Simulation summary

| formula | space group | system | measured | functional | remark | room-temperature resistivity [uOhm cm] |
|---|---|---|---|---|---|---|
| CaCu2GaSi | I4mm | - | - | r²SCAN | - | 14 |
| WIr2Si2 | P-3m1 | - | - | r²SCAN | - | 35 |
| LaPt$_{2}$As$_{2}$ | #139 | - | - | GGA-PBEsol | - | 28 |
| CuAl$_{5}$ | #47 | cell parameters taken from AgAl$_{5}$ | - | GGA-PBEsol | - | 7 |
| Zr$_{2}$ZnN | #194 | - | - | GGA-PBEsol | - | 41 |
| TiZrGe | #25 | - | - | GGA-PBEsol | - | 46 |
| BaZnCu | #187 | - | - | r²SCAN | - | 25 |
| MoTaCN | P31m | - | - | r²SCAN | doubtful | 50 |
| ZrHf$_{2}$Ru$_{3}$ | #123 | cell parameters taken from ZrTi$_{2}$Ru$_{3}$ | - | GGA-PBEsol | - | 5 |
| TaAu$_{3}$ | #187 | - | - | r²SCAN | - | 16 |
| Sc$_{2}$Au$_{3}$In$_{2}$ | #166 | cell parameters taken from Sc$_{2}$Rh$_{3}$In$_{2}$ | - | GGA-PBEsol | - | 41 |
| In2GaNSb2 | P3m1 | -1.5% biaxial strain in the (11-20) plane | - | r²SCAN | doubtful | 128 |
| Y$_{2}$HfNiCu$_{2}$Al$_{3}$ | #38 | - | - | r²SCAN | - | 50 |
| CoCuIn3 | P3m1 | +1% biaxial strain in the (11-20) plane | - | r²SCAN | - | 11 |
| LuRuIn$_{5}$ | #123 | cell parameters taken from LaRuIn$_{5}$ | - | GGA-PBEsol | - | 24 |
| TiP$_{4}$ | #12 | cell parameters taken from VP$_{4}$ | - | r²SCAN | - | 23 |
| Zr$_{6}$ZnAg | #200 | - | - | r²SCAN | - | 73 |
| Y$_{2}$PtCu | #38 | - | - | GGA-PBEsol | - | 19 |
| NiCuIn4 | P4/mmm | on the lattice of NiAgIn4 | - | r²SCAN | - | 7 |
| ZrAuZn$_{2}$ | #225 | - | - | GGA-PBEsol | doubtful: two programs disagree under PBEsol | 51 |
| La2InSi2 | Immm | - | - | r²SCAN | - | 48 |
| PtAl$_{4}$ | #166 | - | - | GGA-PBEsol | - | 8 |
| Zr$_{2}$N | #58 | - | - | GGA-PBEsol | - | 23 |
| Os$_{2}$B$_{3}$ | #194 | - | - | GGA-PBEsol | - | 13 |
| ZrRhCuSi2 | I-4m2 | - | - | r²SCAN | - | 29 |
| Ti$_{2}$MoCu | #123 | cell parameters taken from Ti$_{2}$MoAl | - | GGA-PBEsol | - | 33 |
| Ti2TaNbC4 | P4mm | - | - | r²SCAN | - | 21 |
| MoAl$_{2}$ | #123 | - | MoAl2 (phase not stated): resistivity 241 μΩ cm (293 K) | GGA-PBEsol | - | 20 |
| WMoRuNi | #47 | - | - | r²SCAN | - | 14 |
| LaIr$_{2}$Ga$_{2}$ | #139 | - | - | r²SCAN | - | 21 |
| TiSi2 | Cmcm | on the lattice of ZrSi2 | unstrained TiSi2 (C49, Cmcm): resistivity 60 μΩ cm | GGA-PBEsol | - | 29 |
| V$_{5}$RhSi$_{2}$ | #115 | - | - | r²SCAN | - | 43 |